{"formula": "amorphous In-Ga-Zn-O (In:Ga:Zn = 1:1:2)", "case": "O atom (bonded to 2 In and 2 Zn; 3.10 Å from the defect) at an O vacancy holding two H (charge +2; as one H on metal and a hydroxyl; the missing O was bonded to 2 In and 2 Zn; nearest metals Zn at 1.9 Å, In at 2.2 Å, In at 2.5 Å, Zn at 2.6 Å and Ga at 3.3 Å)", "xc": "r2SCAN meta-GGA", "remark": "such values missed their lab check; a learned potential made the glass", "¹⁷O quadrupole coupling constant (C_Q) [MHz]": 2.26, "EFG tensor asymmetry": 0.83}
{"formula": "amorphous In-Ga-Zn-O (In:Ga:Zn = 2:1:2)", "case": "O atom (bonded to 4 Zn at 1.94 to 2.02 Å), non-defective cell, melt-quench realization 5", "xc": "LAK on r2SCAN geometries", "remark": "such values missed their lab check; a learned potential made the glass", "¹⁷O quadrupole coupling constant (C_Q) [MHz]": -2.03}
{"formula": "a-In-Ga-O (cation ratio In:Ga = 2:1)", "case": "O atom (bonded to 2 In and 2 Ga; 2.72 Å from the defect) at an O vacancy (charge 0; the missing O was bonded to 2 In and 2 Ga; nearest metals Ga at 1.6 Å, In at 2.1 Å, Ga at 2.2 Å, In at 2.4 Å and Ga at 3.4 Å)", "xc": "LAK on r2SCAN geometries", "remark": "such values missed their lab check; a learned potential made the glass; the structure isn't a minimum in HSE06", "¹⁷O quadrupole coupling constant (C_Q) [MHz]": 4.38}
{"formula": "amorphous In-Ga-Zn-O (In:Ga:Zn = 2:3:1)", "case": "O atom (bonded to 1 In and 2 Ga; 3.69 Å from the defect) at interstitial H (charge -1; as a hydroxyl; nearest metals Ga at 2.1 Å, Ga at 2.3 Å, In at 2.4 Å, Zn at 2.7 Å and Zn at 3.2 Å)", "xc": "LAK on r2SCAN geometries", "remark": "such values missed their lab check; a learned potential made the glass; the structure isn't a minimum in HSE06; metals trap two of the electrons, and in HSE06 such forms are almost never as stable as charge +1", "¹⁷O quadrupole coupling constant (C_Q) [MHz]": 5.04}